DFT results

According to DFT-r2SCAN, tetragonal Cu2 O4 Ra1 Sr1 (P4/mmm, tetragonal) has a magnitude of the spin contribution to the copper magnetic moment in the presence of SOC of 0.44 μB.